Calculated properties

methylated a-SiO₂ (SiOCH model) with 2.8 Si-CH₃ and 1.4 OH per nm², methoxytrimethylsilane adsorbed, 1.45 nm² cell / rev-vdW-DF2//r²SCAN+rVV10 (remark: not checked against measurements; one patch of a glass that a learned potential made; the slab may have a lower form) / energy of molecular adsorption, with negative values meaning bound -0.85 eV
bare ruthenium(0001), RuO4 adsorbed on a full inhibitor layer of iodoethane (bound by EtI → C2H4* + I* + ½ H2; 2.5 per nm²), less one molecule per cell,, 1.57 nm² cell / r²SCAN+rVV10 (remark: not checked against measurements) / energy of molecular adsorption, with negative values meaning bound -4.65 eV
amorphous TiO₂ with 4.1×10¹⁴ OH/cm², MoCl5 adsorbed, 1.46 nm² cell / r²SCAN+rVV10 (remark: not checked against measurements; includes a surface proton's move; one patch of a glass that a learned potential made) / energy of molecular adsorption, with negative values meaning bound -1.52 eV
bare tungsten(110), MoCl5 adsorbed on a full inhibitor layer of dichlorodimethylsilane (bound by SiMe2Cl2 → SiC2H6* + 2 Cl*; 2.0 per nm²), less one molecule per cell,, 1.48 nm² cell / rev-vdW-DF2//r²SCAN+rVV10 (remark: not checked against measurements; the inhibitors move aside, over an unknown barrier) / energy of molecular adsorption, with negative values meaning bound -6.11 eV